First-principles data

Calculations on a C atom (bonded to 3 H and C; one of 2 alike) of intact adsorbed acetylacetone (enol) on dried amorphous SiO2, with strained, exposed Si and 1.4 free OH per nm² (coverage 0.69 per nm²) with r2SCAN ΔSCF on r2SCAN+rVV10 geometries (remark: not checked against measurements; one small patch, and a learned potential made the glass; the surface is metastable, as it has a lower form; at best metastable, as a reacted form is lower) yield a carbon 1s core-level shift relative to C bonded to 3 H and C in acetylacetone vapour, averaged over 2 such atoms of 0.28 eV, an initial-state part of the C 1s shift (relative to C bonded to 3 H and C in gaseous Hacac, a mean over 2 such atoms) of 1.05 eV and a final-state (screening) part of the C 1s shift (relative to C bonded to 3 H and C in gaseous Hacac, a mean over 2 such atoms) of -0.77 eV.

With PBEsol ΔSCF on r2SCAN+rVV10 geometries, we obtain for a C atom (bonded to H, 2 C and Ru; one of 7 alike) of intact adsorbed Ru(EtCp)2 on clean monoclinic HfO2(-111) slab (coverage 0.76 × 10¹⁴ cm⁻²) (remark: not checked against measurements) a core-level C 1s binding-energy shift (relative to C bonded to H, 2 C and Ru in gaseous Ru(EtCp)2, a mean over 7 such atoms) of 0.13 eV.